Compound; Symmetry; Method; Hole mass (harmonic mean over directions) [m_e]
Ra2SrP2O8; R-3m; PBEsol; 2.389